Simulation summary

r2SCAN+D4 run on InGaCdO4 (Imma) finished: volume = 12.5 Å³/atom